According to r2SCAN+rVV10, a C atom (in C9H22O4V; bonded to H, O and 2 C; one of 3 alike) of the adsorbed product of the step O-H* + VO(OiPr)3 → O-V(OH)(OiPr)3* on α-cristobalite SiO2(101) surface with 4.9 single silanol groups per nm² (at a coverage of 0.61/nm²) (remark: the product may have lower forms) has a bond length C-H of 1.09 Å, a bond length C-O of 1.45 Å, a bond length C-C of 1.52 Å and a height above the adsorbate-free surface's top heavy atom of 2.4 Å. At the r2SCAN+rVV10 level, a C atom (in C5H7O2; bonded to H and 2 C) of reacted acetylacetone (enol) (split into C5H7O2 (on Hf) and H (on O)) on bare non-crystalline HfO2 (at a coverage of 0.84/nm²) (remark: one small patch, and a learned potential made the glass; other products may be lower) shows a bond length C-H of 1.08 Å, a shortest bond length C-C of 1.40 Å, a longest bond length C-C of 1.41 Å and a height above the adsorbate-free surface's top heavy atom of 1.7 Å.